Formula	Space group	Functional	Remark	E_form [eV atom⁻¹]
rhombohedral Sc2SnTe	R3m, rhombohedral	LDA	-	-0.88
monoclinic Na2CaSnSTe3	Cm, monoclinic	optB88-vdW	doubtful: it includes the strain energy of another functional's geometry	-0.87
orthorhombic Cs2RbAgF4	Immm, orthorhombic	LDA	-	-2.38
monoclinic MgCu2GeTeSe3	Cm, monoclinic	r2SCAN-L	-	-0.47
Sc3In2N5	I4/mmm	PBEsol	-	-1.14
cubic ordered Mg0.75Zn0.25Te	P-43m, cubic	PBEsol	-	-0.70
tetragonal Mg2BeHgTe4	P-42m, tetragonal	MACE-MPA-0 (machine-learned potential)	-	-0.54
monoclinic BaSrBi2S5	Cm, monoclinic	PBEsol	-	-1.14
Fe5W3	R32	PET-OMat-S (machine-learned potential)	-	0.14
cubic PtCu2Al	F-43m, cubic	LDA	-	-0.45
monoclinic Au2AsPSe8	C2, monoclinic	AM05	-	0.08
orthorhombic Na2PbCl4	Cmmm, orthorhombic	PET-OMAD-S (machine-learned potential)	-	-1.52
tetragonal Mo2Co5NiAl4	I4/mmm, tetragonal	SevenNet-l3i5 (machine-learned potential)	-	-0.36
orthorhombic Mo2PtNi	Pmm2, orthorhombic	PET-OMat-S (machine-learned potential)	-	-0.17
CsKCd2OSe2	Cm	r2SCAN+D3(BJ)	-	-1.19
orthorhombic ordered InAs0.25Sb0.75	Pmm2, orthorhombic	rMS-RPBEl	-	-0.13
cubic TiAg2Al	Fm-3m, cubic	PBEsol	-	-0.13
Cu3Ti	Fm-3m	r2SCAN	-	-0.06
hexagonal TaMoN2	P-6, hexagonal	PET-OMat-S (machine-learned potential)	-	-0.81
cubic Ca3MgO	Pm-3m, cubic	HSE06	doubtful: it includes the strain energy of another functional's geometry	-1.13
tetragonal NbTaW2Mo4	P4/mmm, tetragonal	LDA	doubtful: it includes the strain energy of another functional's geometry	-0.11
MoPtS2Se2	P-6m2	r2SCAN+D3(BJ)	-	-0.30
orthorhombic ordered Ge0.5Si0.5O2	Cmmm, orthorhombic	RPA@r2SCAN	-	-2.39
orthorhombic HfTi2Cu2NiAl3	Amm2, orthorhombic	r2SCAN+rVV10	-	-0.46
Hg5Se2Te3	R3m	MS1	-	-0.22
monoclinic Hg2Zn3S3Te2	Cm, monoclinic	mBEEF	doubtful: it includes the strain energy of another functional's geometry	-0.48
rhombohedral CsScTe2	R-3m, rhombohedral	PBEsol	-	-1.25
rhombohedral Al4PAs2Sb	R3m, rhombohedral	LDA	-	-0.40
TiHf3	P4/mmm	HSE06	doubtful: it includes the strain energy of another functional's geometry	0.29
trigonal ZrMo3S5Te3	P3m1, trigonal	rVV10	-	-0.72
tetragonal AgCuTlInS4	I-4, tetragonal	PBEsol	-	-0.34
cubic ZrTaTi2	Fm-3m, cubic	SCAN	-	0.13